Simulation summary

Calculations on Nb$_3$TaC$_3$ (Cmcm, No. 63) with PET-OMAD-S (machine-learned potential) yield a heat of formation of -0.6 eV per atom.

With TM, we obtain for Hf$_2$ZrSnS$_8$ (Pm, No. 6) (remark: doubtful: it includes the strain energy of another functional's geometry) a heat of formation of -1.4 eV per atom.

With PET-MAD-S 1.6 (machine-learned potential), we obtain for CaSc$_2$Pd$_2$ (P4/mbm, No. 127) a heat of formation of -0.7 eV per atom.

Calculations on MgZn4Cd3S2Se2Te4 (P1) with PBEsol yield a heat of formation of -0.6 eV per atom.

Calculations on C$_8$N$_4$H$_{24}$BrCl (P2$_1$, No. 4) with PBEsol yield a heat of formation of -0.3 eV per atom.

Calculations on GeSeTe (P21/m) with MACE-MPA-0 (machine-learned potential) (remark: doubtful: it includes the strain energy of another functional's geometry) yield a heat of formation of -0.1 eV per atom.

Calculations on Mg$_6$Y$_6$PdPtAg$_2$Al$_2$ (P$\bar{6}$, No. 174) with LAK (remark: doubtful: it includes the strain energy of another functional's geometry) yield a heat of formation of -0.5 eV per atom.

With MACE-MPA-0 (machine-learned potential), we obtain for Ti$_5$IrGa$_2$ (I4/mmm, No. 139) a heat of formation of -0.5 eV per atom.

Calculations on TaRu$_2$In (Fm$\bar{3}$m, No. 225) with PET-OMAD-S (machine-learned potential) yield a heat of formation of -0.3 eV per atom.

Calculations on AgInSn (F$\bar{4}$3m, No. 216) with HSE06 (remark: doubtful: it includes the strain energy of another functional's geometry) yield a heat of formation of 0.0 eV per atom.

Calculations on ordered Ba$_{1.5}$Sr$_{0.5}$Au$_2$Sn (C2, No. 5) with r2SCAN yield a heat of formation of -0.8 eV per atom.

Calculations on GeSiC (Cm) with r2SCAN yield a heat of formation of 0.4 eV per atom.